First-principles data

## K2H2AlOF5 (space group Cmcm), Co substituting for Al, 1 in 4
r2SCAN+rVV10 results
remark: doubtful: it relaxed to a cell whose proportions differ from the given one's by over 8%
ΔE_sub: 6.85 eV

## RhKRb2Cl6 (space group P-3m1)
GGA-PBEsol results
remark: doubtful
conduction-band effective mass: 1.45 m₀

## ordered Ga0.2Al0.8As0.2Sb0.8 (space group Imm2)
r2SCAN+rVV10 results
calculated direct band gap: 0.952 eV

## PtRh2Ru (space group P4mm)
GGA-PBEsol results
ΘD (elastic): 463.7 K

## defect chalcopyrite zinc gallium selenide (space group I-4), Zn-site Ag (AgZn), 1 in 5
r²SCAN results
lattice constant a: 5.610 Å
unit-cell parameter c: 10.86 Å
doped-site bond distance d_avg, averaged over the 4 nearest neighbours: 2.596 Å
change in cell volume per atom: 0.855 %

## (100) ordered Ga0.8Al0.2Sb surface (space group I-4m2), 6.5 Å film
GGA-PBEsol results
specific surface energy: 0.60 J/m^2

## YLaO2Te (space group I4mm)
MACE-MPA-0 (machine-learned potential) results
c44: 21.37 GPa
νH: 0.314
longitudinal sound velocity vl (polycrystalline): 4.671 km s⁻¹
transverse sound velocity vt of the polycrystalline aggregate: 2.433 km s⁻¹
ΘD (elastic): 295.0 K

## τ4-Al3FeSi2 (space group Pbcn)
optB86b-vdW results
density of states within about 0.4 eV of the Fermi energy: 0.259 states/eV per atom

## (110) CuAgCa4N2 surface (space group Amm2), 5.7 Å film
N12 results
remark: doubtful: it includes the strain energy of another functional's geometry
specific surface energy: 0.92 J/m^2

## Co8Cu (space group I4/mmm)
GGA-PBEsol results
E_form: 0.06 eV atom⁻¹

## AuSnBi (space group F-43m), (110) surface, 7.2 Å film
r2SCAN+SOC results
remark: doubtful: the k-mesh, or the interpolation on it, may be too coarse
E_vac − EF: 4.17 eV

## BaLaAl2Ge2 (space group P-3m1), neutral Al vacancy, 54-atom cell, from the pure elements
HSE results
remark: doubtful: it includes the strain energy of another functional's geometry
defect formation energy: 0.69 eV

## MnCs2Br6 (space group Fm-3m), Mn-site In (InMn), 1 in 4
PBEsol+DMFT results
largest long-lived d-shell local moment in the paramagnetic state: 3.430 μ_B
maximum short-time (τ = 0) d-shell moment: 3.634 μ_B

## (100) HgLi2HF6 surface (space group C2/m), 11.2 Å film
HSE results
remark: doubtful: the gap is so narrow that the bands may be crossed or inverted
calculated band gap: 0.06 eV

## Ru3NbGe2 (space group P4/mmm)
rev-vdW-DF2 results
density of states within about 0.2 eV of the Fermi energy: 0.570 states/eV per atom

## Mg5Sn2 (space group Ibam), (010) surface, 14.1 Å film
r²SCAN results
specific surface energy: 0.63 J/m^2